LaAgMgCd4 [P4/mmm] by SOGGA => average volume per atom 23.9 Å^3/atom
VF4 [P21/c] by optB86b-vdW => highest spin magnetic moment among all atomic sites 0.978 μB